Formula, Symmetry, System, Method, Mean atomic volume [Å3/atom]
GeSi7, I-42m, -0.5% biaxial strain in the (001) plane, Tersoff (force field), 20.2